Crystal, System, Functional, Remark, C_Q (e²qQ/h) of ¹⁷O [MHz]
low-density a-InGaZnO₄ model with ρ = 5.24 g·cm⁻³, "O atom (bonded to 1 In and 2 Ga; 3.39 Å from the defect) at an O vacancy (charge +2; the missing O was bonded to 2 Ga and 1 Zn; nearest metals Zn at 2.3 Å, Ga at 2.5 Å, Ga at 2.7 Å, In at 3.3 Å and Ga at 3.8 Å)", HSE06 on r2SCAN geometries, such values missed their lab check; a learned potential made the glass; includes a lasting rearrangement of the glass, 3.90